Relaxed structures from a DFT study of Si on C's site at the Si core of the Frank partial of vacancy type in SiC (P63mc)

They can include metastable forms and reference structures, such as a clean host or a free molecule. Learned potentials proposed many of the starting structures, and made any amorphous part.

The defect in the perfect supercell (C383Si385, charge +1, net moment 1 μB), relaxed in r2SCAN:
768
Lattice="15.992 -20.1532 0 15.992 20.1532 0 0 0 12.3107" pbc="T T T"
Si 18.031 -17.529 0.033
C 17.819 -15.672 0.007
C 15.993 -13.226 -0.001
C 21.326 -13.222 0.002
Si 19.554 -12.581 0.001
C 8.882 -10.699 -0.001
C 19.548 -10.692 0
Si 10.657 -10.069 -0.001
Si 15.992 -10.067 -0.001
Si 21.326 -10.072 0.001
C 10.66 -8.184 0
C 15.992 -8.182 0
C 21.323 -8.185 0
Si 7.108 -7.56 0
Si 12.437 -7.553 0
Si 17.77 -7.552 0
Si 23.101 -7.557 0
C 7.11 -5.665 0.001
C 12.438 -5.66 0
C 17.769 -5.66 0
C 23.099 -5.663 0
Si 5.335 -5.047 0.001
Si 10.662 -5.038 0.001
Si 15.992 -5.036 0
Si 21.322 -5.038 0
Si 26.651 -5.046 0
C 5.335 -3.155 0.002
C 21.321 -3.15 -0.001
C 26.65 -3.156 -0.001
C 10.663 -3.15 0.001
C 15.992 -3.149 0
Si 3.559 -2.535 0.003
Si 8.887 -2.52 0.002
Si 14.216 -2.518 0.001
Si 19.544 -2.519 0
Si 24.872 -2.522 -0.001
C 3.558 -0.632 0.004
C 8.887 -0.625 0.003
C 14.216 -0.625 0.001
C 19.544 -0.625 0
Si 5.34 -0.004 0.004
Si 10.665 -0.001 0.002
Si 15.992 -0.001 0
Si 21.319 -0.001 -0.001
C 5.347 1.889 0.006
C 10.666 1.887 0.002
C 15.992 1.887 0
Si 7.126 2.52 0.004
Si 12.443 2.518 0.001
Si 17.767 2.518 -0.001
C 7.116 4.415 0.003
C 12.441 4.412 0.001
C 17.768 4.412 -0.001
Si 5.343 5.044 0.004
Si 10.666 5.037 0.002
Si 15.992 5.035 0
C 10.663 6.925 0.001
C 15.992 6.923 0
C 21.321 6.925 -0.001
Si 8.888 7.557 0.001
Si 14.215 7.553 0.001
Si 19.544 7.554 0
C 14.215 9.447 0.001
C 19.546 9.448 0
C 8.885 9.451 0.001
Si 10.662 10.072 0.001
Si 15.992 10.068 0
Si 21.322 10.071 0
C 10.66 11.96 0
C 15.992 11.956 0.001
C 21.325 11.959 0
Si 12.437 12.586 0
Si 17.77 12.583 0.001
C 12.436 14.48 0
C 17.771 14.478 0.001
Si 15.992 15.092 0.001
C 15.991 16.988 0.002
Si 15.988 19.846 0.008
Si 13.298 -15.08 1.538
C 13.319 -13.206 1.537
C 18.667 -13.201 1.548
Si 11.539 -12.582 1.536
Si 16.885 -12.582 1.539
C 11.546 -10.693 1.537
C 16.881 -10.693 1.538
C 22.212 -10.698 1.54
Si 7.994 -10.077 1.538
Si 13.325 -10.069 1.538
Si 18.66 -10.069 1.54
C 7.996 -8.189 1.539
C 13.326 -8.184 1.538
C 18.658 -8.183 1.539
C 23.988 -8.189 1.539
Si 9.772 -7.555 1.539
Si 15.103 -7.552 1.539
Si 20.435 -7.554 1.539
Si 25.765 -7.561 1.539
C 9.774 -5.662 1.54
C 15.103 -5.66 1.539
C 20.434 -5.661 1.539
C 25.764 -5.666 1.539
Si 7.998 -5.04 1.54
Si 13.327 -5.036 1.539
Si 18.657 -5.036 1.539
Si 23.987 -5.041 1.538
C 2.68 -3.177 1.543
C 7.999 -3.152 1.541
C 23.986 -3.152 1.538
C 29.309 -3.177 1.548
C 13.327 -3.149 1.539
C 18.657 -3.149 1.538
Si 6.224 -2.523 1.542
Si 11.551 -2.519 1.54
Si 16.88 -2.518 1.539
Si 22.208 -2.52 1.538
Si 27.534 -2.53 1.54
C 6.224 -0.626 1.543
C 11.551 -0.625 1.541
C 16.88 -0.624 1.539
C 22.208 -0.625 1.538
C 27.534 -0.63 1.539
Si 2.681 -0.015 1.547
Si 8.003 -0.002 1.542
Si 13.328 -0.001 1.54
Si 18.655 -0.001 1.538
Si 23.982 -0.003 1.537
Si 29.31 -0.024 1.541
C 8.006 1.888 1.544
C 13.329 1.887 1.54
C 18.655 1.887 1.538
C 23.98 1.887 1.536
C 29.272 1.883 1.55
Si 9.783 2.519 1.542
Si 15.105 2.518 1.539
Si 20.43 2.518 1.537
Si 25.75 2.521 1.534
C 4.459 4.419 1.548
C 9.778 4.413 1.541
C 15.104 4.412 1.539
C 20.432 4.412 1.537
C 25.76 4.415 1.535
Si 8.004 5.039 1.542
Si 13.329 5.035 1.54
Si 18.655 5.035 1.538
Si 23.98 5.039 1.536
C 7.999 6.927 1.541
C 13.327 6.923 1.54
C 18.657 6.923 1.539
C 23.985 6.927 1.537
Si 6.225 7.562 1.542
Si 11.551 7.555 1.54
Si 16.88 7.553 1.539
Si 22.207 7.557 1.538
C 11.55 9.449 1.54
C 16.881 9.447 1.539
C 22.21 9.45 1.539
Si 7.998 10.076 1.54
Si 13.327 10.069 1.54
Si 18.657 10.069 1.539
C 13.325 11.957 1.54
C 18.659 11.958 1.54
Si 15.103 12.583 1.54
Si 20.437 12.586 1.54
C 15.102 14.477 1.541
C 20.441 14.479 1.54
Si 13.321 15.091 1.544
Si 18.666 15.092 1.541
C 15.083 -15.683 1.572
Si 18.685 -15.075 1.556
C 0.916 -0.701 1.581
C 2.744 1.887 1.588
Si 4.503 2.522 1.574
Si 16.898 17.573 1.567
Si 14.972 -17.523 1.769
C 16.004 -18.271 3.121
Si 17.791 -17.619 3.092
C 17.774 -15.725 3.078
Si 16.005 -15.078 3.098
C 10.658 -13.223 3.075
C 15.997 -13.205 3.083
C 21.328 -13.221 3.082
Si 14.213 -12.582 3.078
Si 19.555 -12.579 3.086
C 8.883 -10.7 3.077
C 14.215 -10.693 3.077
C 19.549 -10.69 3.081
Si 10.658 -10.072 3.078
Si 15.993 -10.068 3.078
Si 21.327 -10.071 3.079
C 10.661 -8.186 3.078
C 15.992 -8.183 3.077
C 21.324 -8.185 3.078
Si 7.108 -7.56 3.078
Si 12.438 -7.554 3.078
Si 17.769 -7.552 3.078
Si 23.101 -7.556 3.078
C 7.11 -5.665 3.079
C 12.439 -5.661 3.078
C 17.769 -5.66 3.078
C 23.099 -5.662 3.077
Si 5.334 -5.045 3.079
Si 10.662 -5.038 3.079
Si 15.992 -5.036 3.078
Si 21.322 -5.038 3.077
Si 26.65 -5.046 3.079
C 5.336 -3.155 3.081
C 10.663 -3.15 3.079
C 26.649 -3.155 3.079
C 15.992 -3.149 3.078
C 21.321 -3.15 3.077
Si 3.562 -2.53 3.083
Si 8.887 -2.521 3.08
Si 14.216 -2.518 3.078
Si 19.544 -2.519 3.077
Si 24.871 -2.523 3.078
C 3.564 -0.631 3.085
C 8.888 -0.626 3.081
C 14.216 -0.625 3.078
C 19.544 -0.625 3.077
C 24.87 -0.627 3.077
C 30.207 -0.634 3.076
Si 5.344 -0.005 3.086
Si 10.666 -0.001 3.08
Si 15.992 -0.001 3.078
Si 21.319 -0.001 3.076
Si 26.643 -0.008 3.078
C 5.366 1.885 3.101
C 10.667 1.887 3.081
C 15.992 1.887 3.078
C 21.317 1.887 3.076
C 26.629 1.884 3.079
Si 7.133 2.52 3.091
Si 12.443 2.518 3.079
Si 17.767 2.518 3.077
Si 23.09 2.519 3.075
Si 28.385 2.525 3.099
C 7.118 4.415 3.083
C 12.441 4.412 3.079
C 17.768 4.412 3.077
C 23.096 4.413 3.075
C 28.42 4.417 3.077
Si 5.345 5.045 3.087
Si 10.666 5.037 3.08
Si 15.992 5.035 3.078
Si 21.318 5.037 3.076
Si 26.639 5.045 3.075
C 10.663 6.925 3.079
C 15.992 6.923 3.078
C 21.321 6.925 3.077
Si 8.888 7.558 3.079
Si 14.216 7.553 3.078
Si 19.544 7.554 3.078
Si 24.87 7.561 3.076
C 14.215 9.447 3.078
C 19.546 9.448 3.078
C 8.885 9.451 3.079
Si 10.662 10.072 3.079
Si 15.992 10.068 3.078
Si 21.322 10.072 3.078
C 10.66 11.96 3.078
C 15.992 11.957 3.079
C 21.324 11.96 3.079
Si 12.437 12.585 3.08
Si 17.77 12.585 3.079
C 12.434 14.479 3.082
C 17.77 14.479 3.08
Si 15.989 15.091 3.084
C 15.987 16.976 3.09
Si 14.213 17.614 3.079
Si 15.992 20.129 3.084
C 15.104 -15.735 4.619
Si 13.321 -15.106 4.615
Si 18.667 -15.106 4.623
C 13.326 -13.222 4.614
C 18.662 -13.219 4.62
Si 11.546 -12.59 4.615
Si 16.888 -12.578 4.621
C 11.549 -10.698 4.615
C 16.883 -10.69 4.617
C 22.213 -10.698 4.618
Si 7.994 -10.077 4.616
Si 13.325 -10.07 4.616
Si 18.661 -10.066 4.619
C 7.996 -8.189 4.617
C 13.326 -8.184 4.616
C 18.658 -8.182 4.617
C 23.988 -8.189 4.617
Si 9.772 -7.556 4.617
Si 15.103 -7.552 4.616
Si 20.435 -7.553 4.617
Si 25.764 -7.561 4.617
C 9.774 -5.662 4.617
C 15.104 -5.66 4.616
C 20.434 -5.66 4.616
C 25.763 -5.666 4.617
Si 7.998 -5.041 4.618
Si 13.327 -5.036 4.617
Si 18.657 -5.036 4.616
Si 23.986 -5.041 4.617
C 2.667 -3.157 4.619
C 7.999 -3.152 4.619
C 23.985 -3.152 4.616
C 29.316 -3.157 4.617
C 13.328 -3.149 4.617
C 18.657 -3.149 4.616
Si 6.224 -2.524 4.62
Si 11.552 -2.519 4.618
Si 16.88 -2.518 4.616
Si 22.207 -2.52 4.616
Si 27.538 -2.525 4.616
C 0.891 -0.632 4.621
C 6.226 -0.628 4.623
C 11.552 -0.625 4.618
C 16.879 -0.624 4.617
C 22.207 -0.625 4.616
C 27.539 -0.627 4.615
Si 2.671 -0.006 4.62
Si 8.004 -0.003 4.622
Si 13.329 -0.001 4.618
Si 18.655 -0.001 4.616
Si 23.98 -0.003 4.615
Si 29.314 -0.008 4.616
C 2.675 1.888 4.625
C 8.011 1.886 4.626
C 13.329 1.887 4.618
C 18.654 1.887 4.615
C 23.976 1.887 4.614
C 29.314 1.888 4.613
Si 4.458 2.52 4.626
Si 9.785 2.519 4.622
Si 15.105 2.518 4.617
Si 20.428 2.518 4.614
Si 25.745 2.521 4.619
C 4.448 4.416 4.62
C 9.779 4.413 4.619
C 15.105 4.412 4.617
C 20.431 4.412 4.614
C 25.758 4.415 4.614
Si 8.005 5.04 4.621
Si 13.329 5.035 4.617
Si 18.655 5.035 4.615
Si 23.979 5.04 4.614
C 8 6.927 4.619
C 13.327 6.923 4.617
C 18.656 6.923 4.616
C 23.985 6.927 4.615
Si 6.226 7.562 4.62
Si 11.552 7.555 4.618
Si 16.88 7.553 4.617
Si 22.207 7.557 4.616
C 11.55 9.449 4.617
C 16.881 9.447 4.617
C 22.211 9.45 4.617
Si 7.999 10.077 4.618
Si 13.327 10.069 4.617
Si 18.657 10.07 4.617
C 13.326 11.957 4.618
C 18.658 11.959 4.618
Si 15.102 12.584 4.619
Si 20.435 12.59 4.617
C 15.1 14.477 4.621
C 20.435 14.486 4.618
Si 13.324 15.103 4.618
Si 18.659 15.105 4.618
Si 16.882 17.62 4.621
Si 15.098 -17.628 4.651
C 26.642 1.888 6.149
C 28.425 4.416 6.15
C 15.999 -18.272 6.152
Si 17.778 -17.631 6.161
C 17.771 -15.736 6.158
Si 15.998 -15.103 6.156
C 10.659 -13.224 6.153
C 15.994 -13.218 6.154
C 21.327 -13.224 6.157
Si 14.215 -12.587 6.154
Si 19.553 -12.588 6.157
C 8.884 -10.7 6.154
C 14.216 -10.695 6.154
C 19.548 -10.695 6.156
Si 10.659 -10.074 6.154
Si 15.992 -10.066 6.155
Si 21.326 -10.073 6.156
C 10.661 -8.187 6.155
C 15.992 -8.182 6.155
C 21.323 -8.186 6.156
Si 7.107 -7.559 6.155
Si 12.437 -7.553 6.155
Si 17.769 -7.551 6.155
Si 23.1 -7.557 6.156
C 7.108 -5.664 6.156
C 12.439 -5.661 6.155
C 17.769 -5.659 6.155
C 23.098 -5.663 6.155
Si 5.332 -5.043 6.157
Si 10.662 -5.038 6.156
Si 15.992 -5.036 6.155
Si 21.322 -5.038 6.155
Si 26.651 -5.044 6.155
C 5.332 -3.153 6.158
C 10.664 -3.15 6.157
C 21.321 -3.15 6.154
C 26.65 -3.153 6.154
C 15.992 -3.149 6.155
Si 3.557 -2.525 6.158
Si 8.888 -2.521 6.157
Si 14.216 -2.518 6.156
Si 19.544 -2.519 6.155
Si 24.872 -2.522 6.154
C 3.556 -0.626 6.16
C 8.89 -0.627 6.159
C 14.216 -0.625 6.156
C 19.543 -0.625 6.155
C 24.872 -0.626 6.153
C 30.206 -0.628 6.154
Si 5.337 -0.004 6.16
Si 10.667 -0.002 6.158
Si 15.992 -0.001 6.156
Si 21.317 -0.002 6.154
Si 26.646 -0.004 6.153
C 5.339 1.887 6.162
C 10.67 1.887 6.159
C 15.992 1.887 6.156
C 21.314 1.887 6.152
Si 7.119 2.519 6.16
Si 12.445 2.518 6.157
Si 17.767 2.518 6.155
Si 23.085 2.519 6.152
Si 28.414 2.521 6.151
C 7.112 4.414 6.158
C 12.442 4.412 6.156
C 17.768 4.412 6.155
C 23.093 4.414 6.152
Si 5.338 5.042 6.159
Si 10.667 5.037 6.157
Si 15.992 5.035 6.155
Si 21.317 5.037 6.153
Si 26.644 5.042 6.151
C 10.664 6.925 6.157
C 15.992 6.923 6.156
C 21.32 6.925 6.154
Si 8.889 7.558 6.157
Si 14.216 7.553 6.156
Si 19.544 7.555 6.155
Si 24.872 7.56 6.154
C 14.216 9.447 6.156
C 19.546 9.448 6.155
C 8.886 9.452 6.156
Si 10.663 10.073 6.156
Si 15.992 10.068 6.156
Si 21.322 10.073 6.155
C 10.661 11.961 6.156
C 15.993 11.956 6.156
C 21.323 11.962 6.156
Si 12.437 12.588 6.156
Si 17.769 12.588 6.156
C 12.435 14.485 6.155
C 17.768 14.484 6.157
Si 15.991 15.102 6.156
C 15.99 16.995 6.157
Si 14.213 17.625 6.155
Si 15.992 20.142 6.156
Si 15.094 -17.629 7.66
C 15.1 -15.734 7.686
Si 13.319 -15.107 7.688
Si 18.664 -15.107 7.695
C 13.325 -13.221 7.691
C 18.661 -13.22 7.694
Si 11.545 -12.59 7.692
Si 16.887 -12.578 7.689
C 11.549 -10.697 7.693
C 16.883 -10.69 7.692
C 22.213 -10.698 7.695
Si 7.994 -10.077 7.693
Si 13.325 -10.069 7.692
Si 18.66 -10.067 7.693
C 7.996 -8.189 7.694
C 13.326 -8.184 7.693
C 18.658 -8.182 7.694
C 23.988 -8.189 7.694
Si 9.772 -7.556 7.693
Si 15.103 -7.552 7.694
Si 20.435 -7.553 7.694
Si 25.764 -7.561 7.694
C 9.774 -5.662 7.694
C 15.104 -5.659 7.694
C 20.434 -5.66 7.694
C 25.762 -5.666 7.693
Si 7.998 -5.041 7.695
Si 13.327 -5.037 7.694
Si 18.657 -5.036 7.694
Si 23.986 -5.041 7.693
C 2.666 -3.156 7.696
C 7.999 -3.152 7.696
C 23.985 -3.152 7.692
C 29.315 -3.156 7.692
C 13.328 -3.149 7.695
C 18.657 -3.149 7.694
Si 6.224 -2.524 7.696
Si 11.552 -2.519 7.695
Si 16.88 -2.518 7.694
Si 22.207 -2.52 7.693
Si 27.537 -2.525 7.692
C 0.889 -0.631 7.694
C 6.225 -0.628 7.696
C 11.552 -0.625 7.696
C 16.879 -0.624 7.695
C 22.206 -0.626 7.692
C 27.537 -0.627 7.691
Si 2.668 -0.004 7.699
Si 8.003 -0.003 7.696
Si 13.329 -0.001 7.695
Si 18.655 -0.001 7.694
Si 23.979 -0.003 7.691
Si 29.312 -0.005 7.69
C 2.67 1.889 7.701
C 8.007 1.886 7.695
C 13.33 1.887 7.696
C 18.654 1.887 7.694
C 23.971 1.887 7.686
C 29.308 1.889 7.684
Si 4.452 2.521 7.697
Si 9.783 2.519 7.695
Si 15.105 2.518 7.695
Si 20.428 2.518 7.693
Si 25.739 2.52 7.682
C 4.446 4.416 7.697
C 9.778 4.413 7.695
C 15.105 4.412 7.695
C 20.432 4.412 7.693
C 25.756 4.415 7.687
Si 8.004 5.039 7.695
Si 13.329 5.035 7.695
Si 18.655 5.035 7.693
Si 23.979 5.04 7.69
C 8 6.927 7.695
C 13.328 6.923 7.695
C 18.657 6.923 7.694
C 23.984 6.927 7.692
Si 6.225 7.562 7.695
Si 11.552 7.555 7.695
Si 16.88 7.553 7.694
Si 22.207 7.557 7.693
C 11.55 9.449 7.695
C 16.881 9.447 7.695
C 22.21 9.451 7.693
Si 7.998 10.077 7.695
Si 13.327 10.069 7.694
Si 18.657 10.07 7.694
C 13.326 11.957 7.693
C 18.658 11.959 7.694
Si 15.102 12.584 7.693
Si 20.435 12.591 7.695
C 15.1 14.478 7.692
C 20.435 14.486 7.695
Si 13.324 15.104 7.693
Si 18.658 15.105 7.695
Si 16.881 17.622 7.693
C 15.992 -18.267 9.178
Si 17.772 -17.618 9.234
C 17.767 -15.725 9.239
Si 15.994 -15.079 9.211
C 10.656 -13.221 9.23
C 15.995 -13.203 9.224
C 21.327 -13.222 9.233
Si 14.212 -12.58 9.228
Si 19.554 -12.58 9.228
C 8.882 -10.699 9.232
C 14.214 -10.691 9.231
C 19.549 -10.691 9.231
Si 10.658 -10.071 9.231
Si 15.992 -10.068 9.232
Si 21.326 -10.071 9.233
C 10.661 -8.185 9.232
C 15.992 -8.183 9.233
C 21.324 -8.185 9.233
Si 7.108 -7.559 9.233
Si 12.437 -7.553 9.232
Si 17.769 -7.552 9.233
Si 23.1 -7.557 9.233
C 7.109 -5.665 9.233
C 12.439 -5.661 9.233
C 17.769 -5.659 9.233
C 23.099 -5.662 9.233
Si 5.333 -5.045 9.234
Si 10.662 -5.038 9.233
Si 15.992 -5.036 9.233
Si 21.322 -5.038 9.233
Si 26.65 -5.046 9.231
C 5.335 -3.154 9.235
C 10.663 -3.15 9.234
C 21.321 -3.15 9.232
C 26.648 -3.155 9.23
C 15.992 -3.149 9.233
Si 3.56 -2.529 9.233
Si 8.887 -2.521 9.235
Si 14.216 -2.518 9.234
Si 19.544 -2.519 9.233
Si 24.87 -2.523 9.231
C 3.561 -0.629 9.235
C 8.888 -0.626 9.236
C 14.216 -0.625 9.234
C 19.543 -0.625 9.233
C 24.868 -0.628 9.229
C 30.204 -0.633 9.231
Si 5.341 -0.006 9.234
Si 10.666 -0.002 9.235
Si 15.992 -0.001 9.234
Si 21.318 -0.002 9.232
Si 26.639 -0.005 9.226
C 5.354 1.885 9.225
C 10.666 1.887 9.235
C 15.992 1.887 9.233
C 21.317 1.887 9.231
C 26.615 1.885 9.214
Si 7.128 2.52 9.232
Si 12.443 2.518 9.234
Si 17.767 2.518 9.233
Si 23.09 2.519 9.229
Si 28.37 2.522 9.201
C 7.115 4.415 9.234
C 12.441 4.412 9.234
C 17.768 4.412 9.233
C 23.096 4.413 9.23
C 28.415 4.419 9.223
Si 5.343 5.044 9.23
Si 10.666 5.037 9.234
Si 15.992 5.035 9.233
Si 21.318 5.037 9.231
Si 26.638 5.045 9.226
C 10.663 6.925 9.234
C 15.992 6.923 9.233
C 21.321 6.925 9.232
Si 8.888 7.558 9.234
Si 14.216 7.553 9.234
Si 19.544 7.554 9.232
Si 24.87 7.561 9.23
C 14.215 9.447 9.233
C 19.546 9.448 9.233
C 8.885 9.451 9.234
Si 10.662 10.072 9.234
Si 15.992 10.068 9.233
Si 21.322 10.072 9.232
C 10.66 11.96 9.233
C 15.992 11.957 9.233
C 21.324 11.96 9.232
Si 12.436 12.585 9.231
Si 17.77 12.585 9.233
C 12.434 14.479 9.229
C 17.769 14.48 9.233
Si 15.989 15.091 9.229
C 15.986 16.977 9.223
Si 14.212 17.617 9.231
Si 15.987 20.138 9.229
Si 14.95 -17.532 10.564
C 15.075 -15.672 10.733
C 0.912 -0.696 10.735
C 2.716 1.886 10.748
C 29.238 1.887 10.727
Si 16.895 17.575 10.748
Si 13.299 -15.076 10.757
Si 18.681 -15.08 10.76
C 13.314 -13.202 10.767
C 18.665 -13.204 10.767
Si 11.538 -12.58 10.769
Si 16.884 -12.582 10.768
C 11.545 -10.691 10.771
C 16.881 -10.693 10.772
C 22.212 -10.698 10.772
Si 7.994 -10.076 10.771
Si 13.324 -10.069 10.77
Si 18.66 -10.069 10.771
C 7.996 -8.189 10.771
C 13.326 -8.184 10.771
C 18.658 -8.184 10.772
C 23.988 -8.189 10.772
Si 9.772 -7.555 10.771
Si 15.103 -7.552 10.771
Si 20.435 -7.554 10.772
Si 25.765 -7.561 10.772
C 9.774 -5.662 10.772
C 15.104 -5.66 10.772
C 20.434 -5.661 10.772
C 25.764 -5.666 10.771
Si 7.998 -5.04 10.773
Si 13.327 -5.036 10.772
Si 18.657 -5.036 10.772
Si 23.987 -5.041 10.771
C 2.679 -3.175 10.772
C 7.998 -3.151 10.774
C 23.986 -3.152 10.771
C 29.308 -3.177 10.761
C 13.327 -3.149 10.772
C 18.657 -3.149 10.772
Si 6.223 -2.523 10.774
Si 11.551 -2.519 10.773
Si 16.88 -2.518 10.772
Si 22.208 -2.52 10.771
Si 27.533 -2.53 10.768
C 6.223 -0.626 10.775
C 11.552 -0.625 10.774
C 16.88 -0.624 10.772
C 22.207 -0.626 10.771
C 27.531 -0.63 10.766
Si 2.676 -0.016 10.776
Si 8.003 -0.002 10.774
Si 13.329 -0.001 10.773
Si 18.655 -0.001 10.772
Si 23.981 -0.003 10.77
Si 29.305 -0.015 10.762
C 8.005 1.887 10.774
C 13.329 1.887 10.773
C 18.655 1.887 10.771
C 23.978 1.887 10.769
Si 4.491 2.524 10.759
Si 9.782 2.519 10.774
Si 15.105 2.518 10.772
Si 20.43 2.518 10.771
Si 25.748 2.52 10.765
C 4.455 4.418 10.771
C 9.777 4.413 10.773
C 15.104 4.412 10.772
C 20.432 4.412 10.77
C 25.759 4.415 10.767
Si 8.004 5.039 10.773
Si 13.329 5.035 10.773
Si 18.655 5.035 10.771
Si 23.98 5.039 10.769
C 7.999 6.927 10.773
C 13.327 6.923 10.773
C 18.657 6.923 10.771
C 23.985 6.927 10.77
Si 6.224 7.562 10.773
Si 11.552 7.555 10.773
Si 16.88 7.553 10.772
Si 22.207 7.557 10.77
C 11.55 9.449 10.773
C 16.881 9.447 10.772
C 22.21 9.45 10.771
Si 7.998 10.076 10.773
Si 13.327 10.069 10.772
Si 18.657 10.069 10.772
C 13.325 11.957 10.771
C 18.659 11.958 10.772
Si 15.103 12.583 10.772
Si 20.437 12.587 10.772
C 15.102 14.477 10.771
C 20.44 14.48 10.773
Si 13.321 15.092 10.766
Si 18.665 15.093 10.773
Si 16.005 -18.304 12.288
Si 15.997 -15.114 12.301
C 10.656 -13.221 12.308
Si 14.212 -12.583 12.306
C 14.216 -10.693 12.309
C 30.157 -0.701 12.308
C 24.872 -0.626 12.309
Si 26.646 -0.005 12.307
C 21.318 1.887 12.309
C 26.641 1.888 12.306
Si 23.091 2.519 12.308
Si 28.406 2.534 12.298
C 23.096 4.413 12.308
C 28.427 4.427 12.304
Si 21.318 5.037 12.309
Si 26.641 5.045 12.306
Si 24.869 7.561 12.309
Si 14.182 17.573 12.309
